{"compound": "InGa2Sb3", "space_group": "P3m1", "method": "PET-OMat-S (machine-learned potential)", "formation energy [eV per atom]": -0.11}
{"compound": "TaNbP2", "space_group": "Imm2", "method": "LDA", "formation energy [eV per atom]": -1.07}
{"compound": "LiSbS3", "space_group": "R3c", "method": "PBEsol", "formation energy [eV per atom]": -0.40}
{"compound": "ordered Ba0.5Ca0.5Mg2Bi2", "space_group": "P2/m, #10", "method": "PET-OMat-S (machine-learned potential)", "formation energy [eV per atom]": -0.54}
{"compound": "Cu7GeSi", "space_group": "P3m1, #156", "method": "PBEsol", "remark": "doubtful: it includes the strain energy of another functional's geometry", "formation energy [eV per atom]": -0.02}
{"compound": "WMo3Se6Te2", "space_group": "P3m1", "method": "PBE", "remark": "doubtful: it includes the strain energy of another functional's geometry", "formation energy [eV per atom]": -0.50}
{"compound": "ordered GaSe0.5S0.5", "space_group": "P-6m2, #187", "method": "MACE-MPA-0+D3(BJ) (machine-learned potential)", "formation energy [eV per atom]": -0.66}
{"compound": "HfWMo2N4", "space_group": "P2/m", "method": "vdW-DF-cx", "remark": "doubtful: it includes the strain energy of another functional's geometry", "formation energy [eV per atom]": -1.07}
{"compound": "HfReS2Te2", "space_group": "P3m1, #156", "method": "PBE+D3(BJ)", "formation energy [eV per atom]": -0.55}
{"compound": "WMo2N3", "space_group": "C2/m, #12", "system": "ordered, space group C2/m, 50% unlike pairs", "method": "PBEsol", "remark": "doubtful: it includes the strain energy of another functional's geometry", "formation energy [eV per atom]": -0.54}
{"compound": "RuCoNi", "space_group": "P3m1, #156", "method": "PBE", "formation energy [eV per atom]": 0.16}
{"compound": "TiNbAlC", "space_group": "P6_3mc, #186", "method": "PBEsol", "remark": "doubtful: it includes the strain energy of another functional's geometry", "formation energy [eV per atom]": -0.70}
{"compound": "B3N2P", "space_group": "C2/m", "method": "r2SCAN+rVV10", "remark": "doubtful: it includes the strain energy of another functional's geometry", "formation energy [eV per atom]": -0.63}
{"compound": "TiMo3N4", "space_group": "P-6m2, #187", "method": "PBEsol", "formation energy [eV per atom]": -0.92}
{"compound": "ordered As2Se0.5S0.5", "space_group": "P-3m1, #164", "method": "rev-vdW-DF2", "formation energy [eV per atom]": -0.05}
{"compound": "HfMo2N3", "space_group": "P6_3/mmc, #194", "method": "RPBE", "remark": "doubtful: it includes the strain energy of another functional's geometry", "formation energy [eV per atom]": -0.46}